Calculated properties

Calculations on hexagonal InTiCu₂ (No. 194) with r2SCAN yield a quadrupole coupling size (Ti) of 8.60 MHz, a highest NQR line (Ti) of 1.84 MHz, a field gradient Vzz (In) of 15.6 ×10²¹ V/m², a field gradient's asymmetry (In) of 0.00, a quadrupole coupling size (In) of 291 MHz and a highest NQR line (In) of 48.5 MHz. With r2SCAN, we obtain for orthorhombic AuCo₂Th₂ (No. 65) a quadrupole coupling size (Co) of 63.3 MHz and a highest NQR line (Co) of 12.7 MHz. Calculations on orthorhombic GaZn₂SrGe (No. 44) with r2SCAN yield a quadrupole coupling size (Ga) of 21.6 MHz, a highest NQR line (Ga) of 11.5 MHz, a field gradient Vzz (Ge) of 2.65 ×10²¹ V/m², a field gradient's asymmetry (Ge) of 0.54, a quadrupole coupling size (Ge) of 12.6 MHz and a highest NQR line (Ge) of 2.05 MHz. Calculations on triclinic NbRb₂Te₂S (No. 2) with r²SCAN+rVV10 yield a quadrupole coupling size (S) of 3.87 MHz and a highest NQR line (S) of 2.21 MHz. Calculations on rhombohedral TiNiBi₂O₆ (No. 146) with r²SCAN+U yield a quadrupole coupling size (Ti) of 13.5 MHz and a highest NQR line (Ti) of 2.89 MHz. Calculations on scheelite-type rubidium pertechnetate (No. 88) with r2SCAN yield a quadrupole coupling size (Tc) of 3.42 MHz, a highest NQR line (Tc) of 0.571 MHz, a field gradient Vzz (O) of 3.55 ×10²¹ V/m², a field gradient's asymmetry (O) of 0.11, a quadrupole coupling size (O) of 2.20 MHz and a highest NQR line (O) of 0.658 MHz. With r2SCAN, we obtain for TiGeO4 (P21/c) a quadrupole coupling size (Ge) of 11.3 MHz and a highest NQR line (Ge) of 1.87 MHz. With r2SCAN, we obtain for CsZnAcF6 (Imma) a quadrupole coupling size (Zn) of 17.7 MHz, a highest NQR line (Zn) of 5.30 MHz, a field gradient Vzz (Ac) of 23.1 ×10²¹ V/m² and a field gradient's asymmetry (Ac) of 0.98.